DFT results

NaCl-type barium telluride, (1 1 0)-oriented surface, 22.6 Å film by HSE06@PBE -> CBM depth below vacuum 2.45 eV; vs experiment: BaTe (cubic, Fm-3m): electron affinity = 1.43 eV (298 K)
Li2GaAlO4 (space group C2/m) by DFT (PBE) -> cell volume per atom 8.7 Å3/atom
Ru, (0001) film, about 13 Å thick, with Pt for the outermost Ru by DFT (PBE) -> calculated bandgap 0.00 eV
ordered In$_{0.5}$Al$_{0.5}$As$_{0.5}$Sb$_{0.5}$ (space group #160), (11$\bar{2}$0)-oriented surface, 4.3 Å film by PBE+D3 -> CBM depth below vacuum 3.46 eV